- amorphous In-Ga oxide (In:Ga = 1:2), O atom (neighbours Ga at 1.77 Å (which has 4 O), In at 2.01 Å (5 O)), defect-free, quenched sample 4, 1 eV broadening, energy scale calibrated to ZnO's measured peak: LAK with a full core hole on r²SCAN geometries (remark: such values missed their lab check; a learned potential made the glass) X-ray absorption onset E_onset at the O K edge (0.25 Mb criterion) 530.55 eV, centroid energy of the O K-edge absorption spectrum between 528 and 548 eV 538.01 eV, O K-edge XAS peak position (1st of 3 peaks) 534.8 eV, O K-edge absorption peak energy (2nd of 3 peaks) 537.6 eV, hν at O K-edge XAS peak 3 of 3 540.7 eV
- amorphous InZnO_x (In/Zn = 5/1), In atom (bonded to 6 O; 3.65 Å from the defect) at interstitial H (charge -1; as H on metal; nearest metals In at 1.8 Å, In at 1.9 Å, In at 3.0 Å, In at 3.5 Å and Zn at 3.6 Å): DFT (r2SCAN) (remark: not checked against measurements; a learned potential made the glass; usually not the lowest form at this charge; without the cell's charged background, about 0.2 eV higher per unit of positive charge; with the core hole its sign may differ) In 1s XPS binding energy shift (initial-state approximation) referenced to the mean of all In sites in the defect-free film -0.38 eV, In 1s binding energy shift in the initial-state approximation, relative to the same atom without the defect 0.02 eV
- amorphous InGaZnO4 with a low mass density of 5.24 g cm⁻³, O atom (bonded to 1 Ga and 3 Zn; 2.73 Å from the defect) at interstitial H (charge +1; as a hydroxyl; nearest metals Zn at 2.4 Å, Zn at 2.4 Å, Zn at 2.7 Å, In at 2.8 Å and Ga at 2.9 Å): DFT (r2SCAN) (remark: such values missed their lab check; a learned potential made the glass; includes a lasting rearrangement of the glass) electric quadrupole coupling constant C_Q of the O-17 nucleus -2.44 MHz, quadrupolar asymmetry 0.12
- Si-O bond cleavage in Si(CH2OH)(OH)2-OSiH3 by OH⁻ in water (cluster model of a low-k film or silane monolayer), 3 additional explicit water molecules, 1 M etchant, associative mechanism: PBE0-D3(BJ)/SMD//B3LYP-D4 (remark: this method missed its lab check; the change with temperature is unreliable) log10(k_Eyring/s⁻¹) per bond at 80 °C with 1 mol/L etchant 4.8
- cleavage of the Si–N bond of the silicon nitride cluster model SiF3-N(SiH3)2 by H3PO4 in aqueous solution, 6 additional explicit water molecules, 1 M etchant, associative mechanism: LC-ωPBE-D3(BJ)/SMD//B3LYP-D4 (remark: this method missed its lab check; the change with temperature is unreliable; ωB97M-V's Si-N barriers are far below those from measured etch rates) log10(k_Eyring/s⁻¹) per bond at 80 °C with 1 mol/L etchant 6.5, log10(k_Eyring/s⁻¹) per bond at 160 °C with 1 mol/L etchant 5.6
- O vacancy near the SiO2/4H-SiC interface on the polar basal-plane faces, interface 2, 4H-SiC (000-1) (C face)/amorphous SiO2, d = 1.7 Å into the SiO2, site bonded to 2 Si atoms: HISS (remark: one site in one model; involves a charge that breaks a bond of the interface's own; the same calculation in HSE06 missed its lab check) effective correlation energy U (negative for negative-U behavior), charge state 0 1.49 eV, effective correlation energy U (negative for negative-U behavior), charge state -1 1.21 eV
- 2H-MoTe2 in P63/mmc, interstitial Na: r²SCAN+rVV10 Q_Bader(Na), q = +1 0.80 e
- α-In2Se3-type In2S3 bilayer with AbBcA BaCcB stacking and the fourfold-coordinated cations of both layers away from the interface, compressed along the stacking direction at 1 GPa, stacking written bottom first, anions in caps: HSE06-D3(BJ) on r²SCAN+rVV10 geometries (remark: not checked against measurements; a layer's own planes slip at some shifts, so it may keep its form only by symmetry) potential step (top vacuum minus bottom vacuum) -8.9 mV